| Formula | System | Functional | Remark | Result |
|---|---|---|---|---|
| α-cristobalite SiO2(101), Si–H coverage 4.9 nm⁻² | one impact of a neutral 25 eV Ar atom, normal incidence aimed 0.66 Å from H and 1.16 Å from Si, these being 0.8 Å above and 0.5 Å below the top respectively, slab at 0 K | r2SCAN molecular dynamics | not checked against measurements; the total energy wasn't well conserved; one trajectory, not a mean | final translational energy E_f of scattered Ar 1.95 eV; final-to-initial energy ratio of scattered Ar 7.8 %; energy along the normal that the H ejected from the front lacks to escape 0.21 eV; lateral kinetic energy of the H ejected from the front (as it comes clear) 0.20 eV |
| the reaction MoCp(CO)2(NO)* → MoCp(CO)(NO)* + CO* on Mo(321) precovered with 10.8 O per nm² | 1.67 nm² cell | harmonic transition-state theory on RPBE//rev-vdW-DF2 | may be too fast, as any rise to the separated fragments isn't counted | log10 k_fwd (s⁻¹) at 200 °C 4.7; log10 k_fwd (s⁻¹) at 300 °C 6.1; log10 k_fwd (s⁻¹) at 400 °C 7.1; log₁₀ of the reaction probability per gas-surface collision at 300 °C, without blocking by the layer -16.0 |
| Ga2O3 in the amorphous state | O atom (neighbours Ga at 1.83 Å (which has 4 O), Ga at 1.85 Å (4 O), Ga at 1.86 Å (5 O); 2.79 Å from the defect) at an O vacancy (charge +2; the missing O was bonded to 2 Ga; nearest metals Ga at 2.5 Å, Ga at 2.9 Å, Ga at 3.2 Å, Ga at 3.4 Å and Ga at 3.6 Å) | LAK ΔSCF on r2SCAN geometries | not checked against measurements; a learned potential made the glass; includes a lasting rearrangement of the glass; without the cell's charged background, about 0.2 eV higher per unit of positive charge | O 1s XPS binding energy shift vs. the mean over O atoms in the defect-free film 1.05 eV |
| P_Si–H complex near the Si(001)/Si4O5N2 interface | 1.0 Å on the silicon side of interface no. 1 | HISS | one site in one model; shallow levels aren't counted | charge state of lowest formation energy with EF at the silicon valence band edge 2 e; charge state of lowest formation energy at the Si conduction band minimum 0.00 e |